DFT results

[MS2] K2AgVS4 (space group Fddd): electron effective mass = 5.96 mₑ
[DFT (PBE)] yttrium tantalate (space group I-4m2) (remark: doubtful): electron effective mass = 0.50 mₑ
[DFT (PBE)] Zr3Si3N8 (space group R3): electron effective mass = 1.07 mₑ
[DFT (LDA)] YSc2AlN4 (space group I-4m2) (remark: doubtful: the gap is so narrow that the bands may be inverted): electron effective mass = 0.17 mₑ
[DFT (LDA)] ordered GeS0.5Se0.5 (space group P21/m): electron effective mass = 0.25 mₑ
[DFT (PBE)] thallium fluoride-I (space group P4/nmm), nanosheet, 1 monolayer: electron effective mass = 0.37 mₑ
[DFT (PBEsol)] Cd10Hg2SeSTe10 (space group P1) (remark: doubtful: the gap is so narrow that the bands may be inverted): electron effective mass = 0.03 mₑ
[PBE+D3(BJ)] 2H ε-gallium selenide: electron effective mass = 0.11 mₑ [lab value: GaSe (phase not stated): electron mass 0.5 m_e (in the basal plane, indirect-gap conduction band minimum)]
[DFT (PBE)] ordered K0.5Na0.5HS (space group Pm): electron effective mass = 0.39 mₑ
[PBE+SOC] CsTlSnF6 (space group P3m1) (remark: doubtful): electron effective mass = 2.14 mₑ
[DFT (PBEsol)] zirconium trisulfide, nanosheet: electron effective mass = 0.50 mₑ
[DFT (PBEsol)] Rb2Pb2Sn2O7 (space group P-3): electron effective mass = 0.83 mₑ
[PBE+D3(BJ)] ordered In0.5Ga0.5S (space group R3m), nanosheet, 4 ML: electron effective mass = 0.21 mₑ
[DFT (PBEsol)] InGa3AlP5 (space group R3m) (remark: doubtful): electron effective mass = 0.12 mₑ
[DFT (PBEsol)] ilmenite CdSnO3 (space group R-3): electron effective mass = 0.16 mₑ
[DFT (r2SCAN)] TiGe2O6 (space group C222) (remark: doubtful): electron effective mass = 2.20 mₑ